Calculated properties

Compound & System & Functional & Remark & Onset energy of the oxygen K-edge NEXAFS spectrum at the 0.25 Mb level [eV] & Centre of gravity of the oxygen K-edge X-ray absorption spectrum over 528–548 eV [eV] & Energy position of peak 1 of 3 in the O K-edge X-ray absorption near-edge structure [eV] & O K-edge XAS peak position (peak 2 of 3) [eV] & Position of the 3rd of 3 oxygen K-edge X-ray absorption peaks [eV] \\
\hline
amorphous multicomponent oxide with In, Ga and Zn cations in a mole ratio of 2:1:3 & O atom (neighbours Zn at 2.00 Å (which has 4 O), In at 2.09 Å (5 O), In at 2.10 Å (5 O), Zn at 2.14 Å (5 O)), sample 7, generated by quenching, no defect introduced, smeared by 1 eV, energy axis anchored to the peak position measured for ZnO & r2SCAN with a full core hole & such values missed their lab check; a learned potential made the glass & 531.66 & 538.38 & 533.7 & 537.9 & 542.2 \\
amorphous gallium zinc oxide with an atomic Ga:Zn ratio of 1:5 & O atom (of a hydroxyl; neighbours Zn at 1.98 Å (which has 4 O), Zn at 2.07 Å (5 O), Zn at 2.40 Å (5 O); H at 0.977 Å; 0.98 Å from the defect) at interstitial H (charge +1; as a hydroxyl; nearest metals Zn at 2.4 Å, Zn at 2.5 Å, Zn at 2.6 Å, Zn at 2.8 Å and Zn at 2.8 Å), 1 eV line broadening, absolute energy scale set by the measured peak of ZnO & r2SCAN with a full core hole & such values missed their lab check; a learned potential made the glass & 533.33 & 539.50 & 535.8 & 542.9 & 546.7 \\